When hexagonal La3Mg3Ir2Pd (P-62m) is calculated with r²SCAN, the rigidity modulus is 28.3 GPa, the E-modulus is 75.5 GPa, the Poisson ratio is 0.34, the ρ is 7.91 g/cc, the bulk modulus of elasticity is 76.4 GPa and the universal anisotropy is 0.32.
When C12H16AgClN4O6 (P-421c) is calculated with r²SCAN+rVV10, the V/N is 10.6 A^3/atom.